{"compound": "HfS2 (P-3m1) with N replacing 1.04% of the S atoms, i.e. 3.1×10²⁰ N atoms per cm³", "system": "bulk layered material, dopants in the neutral charge state, periodically repeated, pristine-host r2SCAN+rVV10 cell parameters, 3m point symmetry at the dopant site", "method": "r2SCAN+rVV10", "remark": "not checked against measurements", "average bond length around N [Å]": 2.038, "N offset from the regular lattice position [Å]": 0.67, "mean nearest-neighbour distance at the substitution site in the pristine host [Å]": 2.539}
{"compound": "ZnTe (F-43m) at a substitutional N doping level of 2.8×10²⁰ cm⁻³ (Te-site dopant fraction x = 1.56%)", "system": "ordered array of neutral impurities with -43m local symmetry, at the pure host's r2SCAN+rVV10 lattice parameters", "method": "DFT-r2SCAN", "remark": "not checked against measurements", "average bond length around N [Å]": 1.983, "N offset from the regular lattice position [Å]": 0.00, "mean nearest-neighbour distance at the substitution site in the pristine host [Å]": 2.633}